Computed values

optB86b-vdW run on VMo2Co9 (space group P-3m1, no. 164) (remark: doubtful: it includes the strain energy of another functional's geometry) finished: energy of mixing from VCo3 and MoCo3 in the Pm-3m structure = 0.569 meV/atom